Calculated properties

Formula	Symmetry	Method	Result
orthorhombic Mg2CdS3	Fdd2	r2SCAN	electron density of states mass 0.27 m_e; effective density of conduction states at 300 K 3.5e+18 per cm³; distance to the next conduction band 0.92 eV; hole mass 1.5 m_e; hole density of states mass 3.4 m_e; effective density of valence states at 300 K 1.5e+20 per cm³
trigonal Rb3TlRu2O8	P-3m1	r2SCAN	electron density of states mass 6.7 m_e; effective density of conduction states at 300 K 4.4e+20 per cm³; distance to the next conduction band of its spin 0.15 eV; hole mass 21 m_e; hole density of states mass 14 m_e; effective density of valence states at 300 K 1.4e+21 per cm³
orthorhombic Sm3ReO7	Amm2	r2SCAN	electron density of states mass 7.9 m_e; effective density of conduction states at 300 K 5.6e+20 per cm³; distance to the next conduction band of its spin 0.63 eV; hole mass 3.1 m_e; hole density of states mass 3.0 m_e; effective density of valence states at 300 K 1.3e+20 per cm³
triclinic C14H16N6NiO4S2	P-1	r2SCAN+rVV10	electron density of states mass 6.2 m_e; effective density of conduction states at 300 K 3.9e+20 per cm³; distance to the next conduction band of its spin 0.00 eV; distance to the conduction bottom of the other spin 0.00 eV; hole mass 27 m_e; hole density of states mass 9.2 m_e
triclinic C18H24F12N8NiP2	P-1	r2SCAN+rVV10	electron density of states mass 3.4 m_e; effective density of conduction states at 300 K 1.6e+20 per cm³; distance to the next conduction band 1.05 eV; hole density of states mass 19 m_e; effective density of valence states at 300 K 2.1e+21 per cm³; distance to the next valence band 0.16 eV
double perovskite Sr2DyNbO6	-	r2SCAN	electron density of states mass 0.99 m_e; effective density of conduction states at 300 K 2.5e+19 per cm³; distance to the next conduction band 0.06 eV; hole mass 6.2 m_e; hole density of states mass 15 m_e; effective density of valence states at 300 K 1.4e+21 per cm³
orthorhombic Cs2Li2RhO4	Immm	r2SCAN	electron density of states mass 13 m_e; effective density of conduction states at 300 K 1.2e+21 per cm³; distance to the next conduction band of its spin 0.38 eV; hole mass 5.8 m_e; hole density of states mass 6.9 m_e; effective density of valence states at 300 K 4.5e+20 per cm³
monoclinic Eu2GeSe4	P21	r2SCAN+rVV10	electron density of states mass 0.65 m_e; effective density of conduction states at 300 K 1.3e+19 per cm³; distance to the next conduction band of its spin 0.10 eV; distance to the conduction bottom of the other spin 0.14 eV; hole density of states mass 22 m_e; effective density of valence states at 300 K 2.6e+21 per cm³
tetragonal ordered Ba0.5Sr0.5CdF4	I-4	r2SCAN	electron density of states mass 0.55 m_e; effective density of conduction states at 300 K 1e+19 per cm³; distance to the next conduction band 3.16 eV; hole mass 11 m_e; hole density of states mass 12 m_e; effective density of valence states at 300 K 1e+21 per cm³
Sr3TeO4I2	Amm2	r2SCAN	electron density of states mass 1.7 m_e; effective density of conduction states at 300 K 5.4e+19 per cm³; distance to the next conduction band 0.77 eV; hole mass 3.6 m_e; hole density of states mass 5.3 m_e; effective density of valence states at 300 K 3.1e+20 per cm³
triclinic C10H10Br4Cl2N2O2U	P-1	r2SCAN+rVV10	electron density of states mass 27 m_e; effective density of conduction states at 300 K 3.6e+21 per cm³; distance to the next conduction band 0.13 eV; hole mass 12 m_e; hole density of states mass 9.9 m_e; effective density of valence states at 300 K 7.8e+20 per cm³
FeH2P3O10	P21/c	r2SCAN+U	electron density of states mass 37 m_e; effective density of conduction states at 300 K 5.7e+21 per cm³; distance to the next conduction band of its spin 0.00 eV; hole mass 15 m_e; hole density of states mass 10 m_e; effective density of valence states at 300 K 8.3e+20 per cm³
hexagonal ordered Ba0.5Sr0.5As	P-62m	r2SCAN+rVV10	electron density of states mass 0.53 m_e; effective density of conduction states at 300 K 9.7e+18 per cm³; distance to the next conduction band 0.05 eV; hole mass 0.79 m_e; hole density of states mass 1.2 m_e; effective density of valence states at 300 K 3.5e+19 per cm³
triclinic LiCrBO3	P-1	r2SCAN+U	electron density of states mass 5.0 m_e; effective density of conduction states at 300 K 2.8e+20 per cm³; distance to the next conduction band of its spin 0.10 eV; hole mass 5.5 m_e; hole density of states mass 8.7 m_e; effective density of valence states at 300 K 6.4e+20 per cm³
rhombohedral SrCa2V2O8	R-3m	r2SCAN	electron density of states mass 5.3 m_e; effective density of conduction states at 300 K 3.1e+20 per cm³; distance to the next conduction band 0.24 eV; hole mass 2.7 m_e; hole density of states mass 4.6 m_e; effective density of valence states at 300 K 2.5e+20 per cm³
Sr2EuRuO6	P21/c	r2SCAN	electron density of states mass 7.0 m_e; effective density of conduction states at 300 K 4.7e+20 per cm³; distance to the next conduction band of its spin 0.73 eV; hole mass 2.7 m_e; hole density of states mass 2.9 m_e; effective density of valence states at 300 K 1.2e+20 per cm³
monoclinic Cs4U3Si4O17	Cm	r2SCAN+U	electron density of states mass 2.7 m_e; effective density of conduction states at 300 K 1.1e+20 per cm³; distance to the next conduction band of its spin 0.15 eV; distance to the conduction bottom of the other spin 0.37 eV; hole density of states mass 12 m_e; effective density of valence states at 300 K 9.8e+20 per cm³
triclinic Pb3Yb4O12	P-1	r2SCAN	electron density of states mass 18 m_e; effective density of conduction states at 300 K 2e+21 per cm³; distance to the next conduction band of its spin 0.00 eV; hole mass 9.8 m_e; hole density of states mass 8.8 m_e; effective density of valence states at 300 K 6.6e+20 per cm³
monoclinic Na2Ca2IrO6	C2/m	r2SCAN	electron density of states mass 14 m_e; effective density of conduction states at 300 K 1.3e+21 per cm³; distance to the next conduction band of its spin 0.00 eV; hole mass 17 m_e; hole density of states mass 15 m_e; effective density of valence states at 300 K 1.5e+21 per cm³
Cd2VO3(PO4)	Cm	r2SCAN	electron density of states mass 9.1 m_e; effective density of conduction states at 300 K 6.9e+20 per cm³; distance to the next conduction band 0.17 eV; hole mass 2.3 m_e; hole density of states mass 3.2 m_e; effective density of valence states at 300 K 1.4e+20 per cm³
orthorhombic La4Bi2S9	Pnma	r2SCAN+rVV10	electron density of states mass 0.78 m_e; effective density of conduction states at 300 K 1.7e+19 per cm³; distance to the next conduction band 0.00 eV; hole mass 1.1 m_e; hole density of states mass 1.5 m_e; effective density of valence states at 300 K 4.5e+19 per cm³
monoclinic CaFe3O(PO4)3	P21/m	r2SCAN+U	electron density of states mass 5.3 m_e; effective density of conduction states at 300 K 3.1e+20 per cm³; distance to the next conduction band of its spin 0.03 eV; distance to the conduction bottom of the other spin 0.66 eV; hole mass 3.5 m_e; hole density of states mass 6.4 m_e
monoclinic Cs3RbV2Br9	C2/m	r2SCAN+U+rVV10	electron density of states mass 12 m_e; effective density of conduction states at 300 K 1e+21 per cm³; distance to the next conduction band of its spin 1.88 eV; hole mass 24 m_e; hole density of states mass 8.6 m_e; effective density of valence states at 300 K 6.3e+20 per cm³
rhombohedral ordered Ba0.8Ca0.2Te	R-3m	r2SCAN+rVV10	electron density of states mass 0.97 m_e; effective density of conduction states at 300 K 2.4e+19 per cm³; distance to the next conduction band 0.37 eV; hole mass 0.88 m_e; hole density of states mass 0.85 m_e; effective density of valence states at 300 K 2e+19 per cm³
SrLaVO4	Cc	r2SCAN+U	electron density of states mass 6.1 m_e; effective density of conduction states at 300 K 3.8e+20 per cm³; distance to the next conduction band of its spin 0.00 eV; hole mass 3.7 m_e; hole density of states mass 8.6 m_e; effective density of valence states at 300 K 6.3e+20 per cm³
orthorhombic KPdZrF7	Pnna	r2SCAN	electron density of states mass 14 m_e; effective density of conduction states at 300 K 1.3e+21 per cm³; distance to the next conduction band of its spin 0.00 eV; hole mass 16 m_e; hole density of states mass 13 m_e; effective density of valence states at 300 K 1.2e+21 per cm³
tetragonal Tl2TiBr5Cl	I4mm	r2SCAN+rVV10	electron density of states mass 2.2 m_e; effective density of conduction states at 300 K 7.9e+19 per cm³; distance to the next conduction band 0.02 eV; hole mass 1.2 m_e; hole density of states mass 3.5 m_e; effective density of valence states at 300 K 1.7e+20 per cm³
trigonal strontium zinc niobate	P-3m1	r2SCAN	electron density of states mass 0.97 m_e; effective density of conduction states at 300 K 2.4e+19 per cm³; distance to the next conduction band 0.13 eV; hole mass 1.0 m_e; hole density of states mass 7.6 m_e; effective density of valence states at 300 K 5.2e+20 per cm³
BaCrSn2Cl8	P-1	r2SCAN+U+rVV10	electron density of states mass 7.6 m_e; effective density of conduction states at 300 K 5.2e+20 per cm³; distance to the next conduction band of its spin 1.30 eV; hole mass 31 m_e; hole density of states mass 13 m_e; effective density of valence states at 300 K 1.1e+21 per cm³
KGaMo2O8	C2/c	r2SCAN	electron density of states mass 7.8 m_e; effective density of conduction states at 300 K 5.4e+20 per cm³; distance to the next conduction band 0.00 eV; hole mass 12 m_e; hole density of states mass 11 m_e; effective density of valence states at 300 K 9.6e+20 per cm³
monoclinic NaBiMn2Cl8	P2/m	r2SCAN+U+rVV10	electron density of states mass 2.5 m_e; effective density of conduction states at 300 K 1e+20 per cm³; distance to the next conduction band of its spin 0.27 eV; hole mass 4.0 m_e; hole density of states mass 6.1 m_e; effective density of valence states at 300 K 3.8e+20 per cm³
monoclinic KTlPbS2	C2/m	r2SCAN+rVV10	electron density of states mass 3.8 m_e; effective density of conduction states at 300 K 1.9e+20 per cm³; distance to the next conduction band 0.34 eV; hole mass 0.41 m_e; hole density of states mass 1.6 m_e; effective density of valence states at 300 K 5.1e+19 per cm³